Calculated properties

Calculations on an H atom (neighbours Ga at 1.65 Å (which has 3 O), Zn at 1.72 Å (3 O); nearest O at 2.75 and 2.85 Å) at an O vacancy holding one H (charge 0; as H on metal; the missing O was bonded to 1 Ga and 2 Zn; nearest metals Ga at 1.7 Å, Zn at 2.1 Å, In at 2.6 Å, Zn at 3.0 Å and Zn at 3.4 Å) in amorphous InGaZnO4 with LAK on r2SCAN geometries (remark: not checked against measurements; a learned potential made the glass; this form is never the stable one in HSE06) yield an isotropic ¹H HFCC of 33.9 MHz, a smallest-magnitude eigenvalue of the ¹H hyperfine matrix of 30.3 MHz, a ¹H HFCC (intermediate-magnitude principal component) of 31.1 MHz and a largest-magnitude principal value of the ¹H hyperfine tensor of 40.2 MHz. With ωB97X-D3(BJ), we obtain for gaseous Ge(CH2Ph)Cl3⁻ (doublet, anion of: (benzyl)trichlorogermane) a stockholder (Hirshfeld) charge on Ge of 0.25 e, a Hirshfeld charge on the benzyl ligand of -0.27 e, a least positive chlorine partial atomic charge (Hirshfeld) of -0.35 e, a max. Hirshfeld charge on one Cl atom of -0.28 e, a Hirshfeld Nα − Nβ for the Ge atom of 0.47 and a Hirshfeld spin population on the benzyl ligand of 0.07. Calculations on Ti(C₂H₄)I₃(ads) → TiI₃(ads) + C₂H₄(ads) on γ-TiAl(110) with Al termination with RPBE//rev-vdW-DF2 (remark: may include the slab's own magnetism; the top lies below the separated reactants or products) yield an activation energy (Ea) relative to the adsorbed reactant state of 0.37 eV. With r2SCAN, we obtain for a Ga atom (bonded to 4 O at 1.81 to 1.85 Å) in amorphous ternary oxide containing gallium and zinc in a mole ratio of 5 to 1 (pristine, quenched model 2) (remark: such values missed their lab check; a learned potential made the glass) a ⁷¹Ga quadrupolar coupling constant C_Q of 11.9 MHz and an asymmetry ηQ of the quadrupole coupling tensor of 0.57. With r2SCAN, we obtain for β-Ga₂O₃ (space group C2/m) doped with 6.3×10²⁰ cm⁻³ Sn substituting for 1.67% of the Ga (periodic array of neutral dopants, site beside 6 O, at the undoped r2SCAN lattice, site symmetry m) (remark: the same calculation in HSE06 missed its lab check) a spin-orbit-induced relative change in m*_opt of the undoped host at equivalent rigid-band electron doping of 0.0 %. Calculations on a surface Al atom (bonded to 9 Al, and to Zr of the adsorbate; level with the adsorbate-free surface's top heavy atom; one of 2 alike) beside intact adsorbed ZrCl4 on clean Al(111) surface (adsorbed at a surface density of 0.91 × 10¹⁴ per cm²) with r2SCAN on r2SCAN+rVV10 geometries yield an initial-state Bader charge of Al (no core hole) of -0.13 e and a Bader charge on core-ionised Al, counting the hole's positive charge of -1.57 e. Calculations on gaseous Sr(allyl)2 (name: bis(allyl)strontium) with CCSD(T)//ωB97X-D3(BJ) (remark: not checked against measurements) yield a VIE of 7.08 eV, a first adiabatic ionization energy of 6.50 eV, an adiabatic electron affinity Eea of 0.51 eV and an anion vertical detachment energy of 0.72 eV. Calculations on a substrate-free layer, 1.27 nm thick, parallel to the (101̄0) plane of TaN (P6̄m2) (thickness: 10 atomic layers, faces: nonequivalent, top termination: Ta, T: 300 K, current direction: [0001], projection: atomic spheres) with r2SCAN (remark: a slightly lower magnetic state may exist) yield a fraction of the ballistic conductance carried by layer 1 from the top (Ta) of 49.4 %, a fraction of the ballistic conductance carried by layer 2 from the top (N) of 3.8 %, a fraction of the ballistic conductance carried by layer 3 from the top (Ta) of 7.1 %, a fraction of the ballistic conductance carried by layer 4 from the top (N) of 1.1 %, a fraction of the ballistic conductance carried by layer 5 from the top (Ta) of 6.9 % and a fraction of the ballistic conductance carried by layer 6 from the top (N) of 1.3 %. Calculations on YAu (Cmcm) (r²SCAN geometry, a < c < b setting) with r2SCAN + Boltzmann transport with a constant relaxation time (remark: this method missed its lab check on Hall coefficients for a constant mean free path; the mean Hall coefficient's sign depends on the scattering that is assumed) yield a 295 K ordinary Hall coeff. (low field, B along a, − for electrons, + for holes) of -6.25 ×10⁻¹⁰ m³/C, an ordinary Hall coefficient for B ∥ b and ωcτ ≪ 1 at 295 K (RH < 0 for electrons) of 0.198 ×10⁻¹⁰ m³/C, an ordinary Hall resistivity per unit field ρH/B at 295 K for weak B along c (negative for electron-like conduction) of 5.17 ×10⁻¹⁰ m³/C and an orientationally averaged weak-field ordinary Hall coefficient at 295 K of -0.292 ×10⁻¹⁰ m³/C. Calculations on a 4-atom Au cluster on Cu(100) (lowest form found, unreacted with the surface) with RPBE (remark: the same calculation in r2SCAN+rVV10 missed its lab check; a larger cell may hold a lower, longer shape) yield a binding energy per atom relative to isolated adatoms (positive = bound) of 0.03 eV, a detachment energy of one atom to an isolated adatom of -0.04 eV, a formation energy per atom relative to the bulk metal of -0.24 eV, an average energy per atom needed to remove all atoms of the cluster from the surface to vacuum as free atoms of 2.70 eV and an E_2 + E_2 − EN (adsorbed clusters, N the total number of atoms) of 0.02 eV. With r2SCAN ΔSCF on r2SCAN+rVV10 geometries, we obtain for a surface N atom (bonded to 4 Ti, and to Si of the adsorbate; 0.5 Å above the adsorbate-free surface's top heavy atom) beside intact adsorbed Si(nPr)Cl3 on clean TiN(100) surface (adsorbed at a surface density of 0.86 × 10¹⁴ per cm²) (remark: its lab check passed, but had no case like this; at best metastable, as a reacted form is lower; a bond of the surface opens) a N 1s binding energy (referenced to the Fermi level, calibrated to one measured line) of 397.35 eV, a N 1s CLS relative to the substrate component of 0.13 eV, a N 1s CLS in the initial-state approximation, relative to the substrate peak of -0.15 eV and a relaxation contribution to the N 1s chemical shift with respect to the substrate peak of 0.28 eV. Calculations on an In atom (with a share of the trapped electrons; neighbours O at 2.05, 2.10 and 2.24 Å; nearest metal Ga at 2.62 Å; 2.09 Å from the defect) at an O vacancy holding one H (charge -1; as H on metal; the missing O was bonded to 2 In, 1 Ga and 1 Zn; nearest metals Ga at 2.1 Å, In at 2.1 Å, Zn at 2.4 Å, In at 2.5 Å and In at 3.6 Å) in amorphous mixed oxide of indium, gallium and zinc in the atomic proportions 3:2:1 with r2SCAN (remark: a learned potential made the glass; metals trap two of the electrons, and in HSE06 such forms are almost never as stable as charge +1; includes a lasting rearrangement of the glass) yield a gain ΔNs in sphere-integrated s-state occupation, referenced to the same atom in the defect-free system of 0.14.